Computed values

When cleavage of fluorine from surface-bound SiHF, with SiH and F both staying adsorbed, on Mo₃Si(110) terminated by silicon is calculated with r²SCAN+rVV10//rev-vdW-DF2 (remark: the same calculation in rev-vdW-DF2 missed its lab check), the activation energy from the adsorbed reactant is 0.79 eV.
When Pb on W's site in 2H-WS2 (space group P63/mmc) is calculated with HSE06, the ZPL energy for hole capture by the -2 charge state is 1.07 eV, the Franck–Condon relaxation energy on hole trapping by the -2 charge state is 0.05 eV, the vertical emission energy for radiative hole capture by the -2 state is 1.02 eV and the emission FWHM at 300 K for hole capture in charge state -2 is 0.12 eV.